Computed values

potassium niobium oxide (KNbO3) in Pm-3m, No. 221, +3% biaxial strain in the (001) plane by DFT-PBE -> lowest optical phonon at the zone centre (negative if imaginary) -356.1 cm⁻¹